amorphous InGaZnO4 of low density (5.53 g/cm³), O atom (bonded to 1 In, 1 Ga and 1 Zn; 3.97 Å from the defect) at an O vacancy (charge 0; the missing O was bonded to 3 In and 1 Ga; nearest metals In at 2.2 Å, Ga at 2.2 Å, In at 2.4 Å, In at 2.8 Å and In at 3.0 Å) / r2SCAN meta-GGA (remark: such values missed their lab check; a learned potential made the glass) / NQCC C_Q for ¹⁷O: 4.50 MHz / asymmetry parameter of the nuclear quadrupole interaction: 0.66